Within r2SCAN meta-GGA, a freestanding sheet of BAs [Fmm2] (number of layers: 2) (remark: doubtful: the cell's symmetry or starting geometry may have kept it from a lower structure) is found to have an electron affinity (EA) of 4.30 eV.
A neutral P vacancy in Al3NPSb [Cm] (36-atom cell, from the pure elements) was studied in DFT (PBEsol), where its formation enthalpy equals 2.55 eV.
Within DFT (PBEsol), Ba₂ZnTeO₆ [Fm3̄m] is found to have a ΔE_f of -2.08 eV atom⁻¹.
Within optB88-vdW, a neutral V_{Sc} center (site 2 of 2) in ordered ScTa₀.₅Nb₀.₅O₄ [P2] (24-atom simulation cell) is found to have a total magnetization of the cell of 3 μB and a maximum spin magnetic moment on a single atom of 0.899 μB.
PdPtGe₂ [Pmn2₁] was studied in PET-OMAD-S (machine-learned potential), where its ΔE_f equals -0.52 eV atom⁻¹.
ordered WS₁.₂Se₀.₈ [Cm] was studied in PET-OMAD-S+D3(BJ) (machine-learned potential), where its G_H equals 49.62 GPa, its Young's modulus (Voigt–Reuss–Hill average) equals 121.8 GPa and its ν_VRH equals 0.228.
Ru₄AlGe₃ [Im3̄m] was studied in DFT (PBEsol), where its calculated band-gap energy equals 0.00 eV.
TlGaSeTe [R3m] was studied in PBE+D3(BJ), where its atomic volume equals 29.9 Å3/atom.
A neutral Ti_{Ta} center in TaTi₃Si₄ [Pmmm] (32-atom supercell, referenced to the pure elements) was studied in DFT (PBE) (remark: doubtful: it includes the strain energy of another functional's geometry), where its formation enthalpy equals -0.65 eV.
Within DFT (PBEsol), Hf₃As₂S₃ [P6̄2m] is found to have an atomic volume of 19.8 Å3/atom.
Ta₅NbC₆ [C2/m] was studied in PET-OMAD-S (machine-learned potential), where its minimum optical phonon frequency ω_min at the Γ point (imaginary modes negative) equals 85.93 cm⁻¹.
Within DFT-LDA, the TaMo(010) surface [Cmmm] (13.8 Å thick film) (remark: doubtful: it includes the strain energy of another functional's geometry) is found to have a surface energy per unit area of 2.90 J/m².
the bcc Fe(001) surface (14.2 Å thick film) was studied in DFT (PBE), where its surface energy per unit area equals 2.52 J/m². Measurements on Fe (Im-3m) find a mean surface energy of 1.95 J/m² (in ultra high vacuum or helium).
Sn₃PtSe₄S₄ [C2/m] was studied in PET-OMat-S (machine-learned potential), where its transverse elastic wave velocity in the polycrystal equals 2.067 km/s and its Debye temperature (elastic) equals 232.0 K.
Within PBE+D3(BJ), a sheet of WMoSe4 [Pmmn] (1 layer) is found to have a cleavage energy of 0.56 J/m².
Within DFT (PBE), a neutral Oᵢ center in cotunnite-type CaH₂ (48-atom simulation cell) is found to have a largest displacement of a host atom of 0.932 Å.
Within DFT (PBE), a neutral V_{Si} center (site 5 of 6) in ordered Ge₀.₄Si₀.₆ [R3m] (40-atom simulation cell) is found to have a mean radial displacement of the defect's first coordination shell (positive outward) of -0.153 Å and a largest displacement of a host atom of 0.520 Å.
The (100) surface of Sr2HfSnO6 [I4/m] (5.8 Å film) was studied in DFT (PBE), where its mean distance to the closest neighbouring atom equals 2.099 Å, its film thickness measured between the outermost atomic centers equals 4.926 Å and its shortest nearest-neighbor distance equals 1.920 Å.
A (001) surface slab of Zr₂N₂O (slab thickness of about 8 Å, indexed in the ordered cell, O atoms nearest the surface replaced with S) was studied in AM05, where its near-Fermi-level density of states (DOS, window half-width ≈ 0.2 eV) equals 0.088 states/eV per atom.
Within r2SCAN meta-GGA, Bi substituting for Sn in CdSnP2 [R3m] (1 in 7) (remark: doubtful: it includes the strain energy of another functional's geometry) is found to have a substitution energy of 0.97 eV.
Within DFT (PBEsol), a freestanding sheet of ordered GeS₀.₅Se₀.₅ [P2₁/m] (layer number N = 1) is found to have an electron affinity (EA) of 3.45 eV.
Within DFT (PBEsol), the GaBNSb(112̄0) surface [R3m] (5.2 Å thick film) is found to have a near-Fermi-level density of states (DOS, window half-width ≈ 0.2 eV) of 0.237 states/eV per atom.
Within r2SCAN meta-GGA, a neutral V_{Ti} center in ordered Zr₀.₇₅Ti₀.₂₅C [Pm3̄m] (32-atom simulation cell) is found to have a near-Fermi-level density of states (DOS, window half-width ≈ 0.4 eV) of 0.283 states/eV per atom.
A freestanding sheet of ordered NiS₀.₅Se₀.₅ [P4mm] (layer number N = 1) was studied in rev-vdW-DF2, where its mean distance to the closest neighbouring atom equals 2.235 Å, its out-of-plane distance between the outermost atoms equals 2.515 Å and its cell length a equals 3.775 Å.
Ga₂AlP₂As [P3m1] was studied in PET-OMAD-S (machine-learned potential), where its G_H equals 41.12 GPa, its Young's modulus (Voigt–Reuss–Hill average) equals 104.2 GPa, its stiffness matrix element C11 equals 137.8 GPa, its stiffness matrix element C12 equals 47.57 GPa, its stiffness matrix element C13 equals 38.03 GPa and its stiffness matrix element C33 equals 147.2 GPa.
the CdHgZnTe₃(112̄0) surface [P3m1] (4.5 Å thick film) was studied in PBE+D3(BJ), where its ionisation energy equals 5.19 eV.
Within HSE06@PBE, a freestanding sheet of ordered Cd₀.₅Zn₀.₅Cl₂ [C2/m] (layer number N = 1) is found to have a calculated minimum vertical band gap of 5.516 eV.
Within SevenNet-l3i5 (machine-learned potential), Ba₂CaPbZr₄O₁₂ [I4/mmm] is found to have a ΔE_f of -2.97 eV atom⁻¹.
Within PET-OMAD-S (machine-learned potential), ordered In₀.₄Ga₀.₆P₀.₂As₀.₈ [R3m] is found to have a ΔE_f of -0.25 eV atom⁻¹.
Within r2SCAN meta-GGA, Zn6S2Se3Te [Pm] is found to have a directional harmonic mean hole mass ⟨1/m_h*⟩⁻¹ of 0.324 mₑ.
Within DFT (PBE), a neutral Ge interstitial in MgGeNSb [P3m1] (36-atom cell) is found to have a near-Fermi-level density of states (DOS, window half-width ≈ 0.4 eV) of 0.126 states/eV per atom.
A (112̄0) surface slab of ordered Mg₀.₅Zn₀.₅Se (~8 Å thick, outermost Se replaced by Te) was studied in HSE06@PBE, where its electron affinity (EA) equals 3.26 eV.